Calculated properties

| crystal | symmetry | system | functional | result |
|---|---|---|---|---|
| BaRh₂Si₉ | P1̄, no. 2 | neutral hydrogen interstitial, 48-atom cell, chemical potentials of the pure elements | PBEsol | defect formation enthalpy ΔHf 0.44 eV |
| SnGeBi₂Se₅ | Cm, no. 8 | copper replacing tin, 1-in-4 replacement | HSE06 | calculated energy separation between the highest filled and lowest empty states 0.000 eV |
| D024 TiPt₃ | P6₃/mmc, no. 194 | calcium replacing platinum (site 2 of 2), 1-in-24 replacement | LDA | near-Fermi-level density of states (DOS, window half-width ≈ 0.4 eV) 0.589 states/eV per atom |
| Ti₂NbCN₂ | I4mm, no. 107 | neutral missing titanium atom (next to 1 C and 5 N), 54-site supercell | r²SCAN | near-Fermi-level density of states (DOS, window half-width ≈ 0.4 eV) 0.321 states/eV per atom |
| Ag | Fm-3m | (311) surface, 4.9 Å film | PBEsol | near-Fermi-level density of states (DOS, window half-width ≈ 0.2 eV) 0.268 states/eV per atom |
| Zr₃Sb₄ | I4/mmm, no. 139 | silicon replacing antimony (next to 4 Sb and 6 Zr), 5% Si doping | HSE06 | near-Fermi-level density of states (DOS, window half-width ≈ 0.4 eV) 0.396 states/eV per atom |
| stannite Cu₂ZnSiTe₄ | - | boron replacing silicon, 1-in-4 replacement | r²SCAN | ΔE_sub 1.08 eV |
| Ti₂WCuAl₈ | Amm2, no. 38 | silicon replacing aluminum (next to 6 Al, 2 Cu, 2 Ti and 2 W), 1-in-24 replacement | PBEsol | ΔE_sub 0.07 eV |
| Mo3ReS6Se2 | Pmm2 | - | r2SCAN+D3(BJ) | near-Fermi-level density of states (DOS, window half-width ≈ 0.4 eV) 0.263 states/eV per atom |
| Y₅HfP₆ | C2/m, no. 12 | arsenic replacing phosphorus (site 1 of 2), 1-in-18 replacement | MS-B86bl | near-Fermi-level density of states (DOS, window half-width ≈ 0.4 eV) 0.175 states/eV per atom |
| InAl₂As₃ | Cc, no. 9 | - | r²SCAN | enthalpy of formation -0.55 eV atom⁻¹ |
| Au₂Ag₃ | Fdd2, no. 43 | - | r²SCAN | V/N 17.6 Å³/atom |
| Sc₂InAl₃N₆ | P3̄m1, no. 164 | germanium replacing aluminum (site 2 of 2), 1-in-12 replacement | PBEsol | ΔE_sub 3.46 eV |
| Cd₂HgZn₃S₆ | P3m1, no. 156 | neutral missing cadmium atom (site 1 of 2), 36-atom cell, chemical potentials of the pure elements | r²SCAN | defect formation enthalpy ΔHf 4.08 eV |
| Ti₅Sb | Cmmm, no. 65 | - | PET-MAD-S 1.6 (machine-learned potential) | V/N 17.8 Å³/atom |
| InB₂P₂As | P3m1, no. 156 | - | PET-OMAD-S (machine-learned potential) | V/N 16.2 Å³/atom |